DFT results

With r2SCAN, from the optical spectrum, we obtain for Ti2Nb3W5Si8N22 in No. 187 a Drude plasma energy ħω_p of 1.64 eV. Calculations on the lanthanum telluride La7Te8 in No. 225 (wavelength: 633, thickness: 10) with r2SCAN+rVV10, from the optical spectrum yield a Drude plasma energy ħω_p of 3.25 eV. With r2SCAN, from the optical spectrum, we obtain for Na8CaPd in Cmcm a Drude plasma energy ħω_p of 4.45 eV. Calculations on LiLaSnBi intermetallic in No. 129 with r2SCAN+rVV10, from the optical spectrum yield a Drude plasma energy ħω_p of 3.98 eV. With r2SCAN, from the optical spectrum, we obtain for the copper rhenium oxide CuRe2O6 in No. 71 a Drude plasma energy ħω_p of 4.10 eV. With r2SCAN+rVV10, from the optical spectrum, we obtain for Li22Cu7Ge7Te4 in No. 160 a Drude plasma energy ħω_p of 3.67 eV. With r2SCAN, from the optical spectrum, we obtain for the magnesium tin sulfide MgSn2S4 in No. 227 a Drude plasma energy ħω_p of 3.24 eV. Calculations on TlGeAs in P-3m1 with r2SCAN+rVV10, from the optical spectrum yield a Drude plasma energy ħω_p of 4.36 eV. Calculations on Ba2NbO4 in I4/mmm with r2SCAN, from the optical spectrum yield a Drude plasma energy ħω_p of 2.76 eV. Calculations on the zinc indium tin oxide ZnIn22SnO32 in No. 111 (wavelength: 555, thickness: 200) with r2SCAN+rVV10, from the optical spectrum yield a Drude plasma energy ħω_p of 2.38 eV. Calculations on NaInBi intermetallic in No. 129 with r2SCAN+rVV10, from the optical spectrum yield a Drude plasma energy ħω_p of 4.34 eV. With r2SCAN+rVV10, from the optical spectrum, we obtain for In2Sn3Bi2 intermetallic in No. 58 a Drude plasma energy ħω_p of 5.25 eV. Calculations on the potassium barium tantalum oxide KBa3Ta4O12 in No. 229 with r2SCAN, from the optical spectrum yield a Drude plasma energy ħω_p of 4.34 eV. Calculations on the titanium germanide Ti5Ge3 in No. 193 with r2SCAN, from the optical spectrum yield a Drude plasma energy ħω_p of 2.40 eV. Calculations on Na2Au2Zn in I4/mmm with r2SCAN, from the optical spectrum yield a Drude plasma energy ħω_p of 6.67 eV. With r2SCAN, from the optical spectrum, we obtain for the rhodium telluride RhTe2 in No. 164 (wavelength: 1064, thickness: 10) a Drude plasma energy ħω_p of 5.70 eV. With r2SCAN, from the optical spectrum, we obtain for Sc2GeTe in R-3m a Drude plasma energy ħω_p of 2.17 eV. With r2SCAN, from the optical spectrum, we obtain for the cesium tungsten oxide CsWO3 in No. 221 a Drude plasma energy ħω_p of 4.98 eV. With r2SCAN+rVV10, from the optical spectrum, we obtain for Sc3SbTe2 in No. 71 a Drude plasma energy ħω_p of 4.25 eV. With r2SCAN, from the optical spectrum, we obtain for Hf2SeS2 in P3m1 a Drude plasma energy ħω_p of 3.75 eV. Calculations on the lanthanum aluminum oxide La3AlO5 in No. 123 with r2SCAN, from the optical spectrum yield a Drude plasma energy ħω_p of 3.50 eV. With r2SCAN, from the optical spectrum, we obtain for Mg12Ti3CO13N in No. 156 (wavelength: 555, thickness: 200) a Drude plasma energy ħω_p of 1.92 eV. With r2SCAN, from the optical spectrum, we obtain for Li3Hg intermetallic in No. 221 a Drude plasma energy ħω_p of 6.72 eV. Calculations on LaScTe6 in Pmmn with r2SCAN+rVV10, from the optical spectrum yield a Drude plasma energy ħω_p of 5.92 eV. Calculations on Sc3O2S2 in No. 166 with r2SCAN, from the optical spectrum yield a Drude plasma energy ħω_p of 2.84 eV. Calculations on the strontium lanthanum bismuth bromide Sr7LaBi6Br2 in No. 225 with r2SCAN+rVV10, from the optical spectrum yield a Drude plasma energy ħω_p of 2.26 eV. Calculations on Ca5Sm2Rh in R-3m with r2SCAN, from the optical spectrum yield a Drude plasma energy ħω_p of 2.98 eV. With r2SCAN+rVV10, from the optical spectrum, we obtain for Sr2LaY2Se4I2 in No. 156 a Drude plasma energy ħω_p of 2.92 eV. With r2SCAN, from the optical spectrum, we obtain for Rb3C6F2 in No. 164 a Drude plasma energy ħω_p of 3.29 eV. Calculations on the lithium hafnium telluride LiHf4Te8 in No. 12 with r2SCAN+rVV10, from the optical spectrum yield a Drude plasma energy ħω_p of 2.55 eV. Calculations on the magnesium titanium tungsten nitride MgTi2WN4 in No. 194 with r2SCAN, from the optical spectrum yield a Drude plasma energy ħω_p of 2.48 eV. Calculations on the barium strontium fluoride BaSrF in No. 129 with r2SCAN, from the optical spectrum yield a Drude plasma energy ħω_p of 2.15 eV.